DFT results

Br8Na2OsTl (space group P2/m) | r²SCAN+rVV10 | sizes of spin moments (with spin-orbit coupling, Os) 0.67 μB